hexagonal ErRhIn (P6̄2m, #189) by DFT-LDA → modulus of elasticity in shear 37 GPa, elastic modulus 102 GPa
Be8Sn7GeAs16 (I-4) by HSE06 hybrid DFT → computed band gap 1.2 eV
orthorhombic Bi₂Al₄O₉ (Pbam, #55) by r2SCAN meta-GGA → ε_s 13
monoclinic HfZr₄N (C2/c, #15), (211̄)-oriented surface by r2SCAN meta-GGA → WF 3.3 eV
monoclinic Ti₃₀V₆C₃₆O (Cm, #8), nonmagnetic calculation by r2SCAN meta-GGA → enthalpy of formation -0.9 eV/atom
triclinic Cd₇Al₈SnSb₈Te₈ (P1, #1), (21̄5)-oriented surface by r2SCAN meta-GGA → surface formation energy 0.4 J/m^2
spinel ZnCr₂O₄ by r2SCAN meta-GGA → theoretical density 5.39 g cm⁻³, decomposition energy (negative if stable) -58 meV per atom, cohesive energy of the solid 5.11 eV/atom; vs expt.: density 5290 kg/m³
tetragonal Sc₂MoO₆ (P4₂/mnm, #136), (001)-oriented surface, against: CdTe by band alignment in G0W0 (on r2SCAN's bands) → electron injection barrier from CdTe (G0W0) 2.37 eV, G₀W₀ VBO for holes coming from CdTe -0.92 eV, limiting energy barrier from CdTe calculated with one-shot GW -0.92 eV
monoclinic Ni₂Co₃O₈ (C2/m, #12) by r2SCAN meta-GGA → site magnetic moment (max.) 1.60 Bohr magnetons, μ_0M 0.00 T, abs(P(E_F)) 0.00 %, E(lowest non-FM order) − E(FM) -5 meV per magnetic atom
orthorhombic Mo₂₇Si₃₆C (Imm2, #44), nonmagnetic calculation by r2SCAN meta-GGA → enthalpy of formation -0.4 eV/atom
monoclinic SbSi₃Te₆ (P2₁/m, #11) by r2SCAN+rVV10 → modulus of elasticity in shear 15 GPa, elastic modulus 38 GPa
trigonal MgZn₇O₈ (P3m1, #156), (112̄0)-oriented surface by r2SCAN meta-GGA → surface formation energy 1.2 J/m^2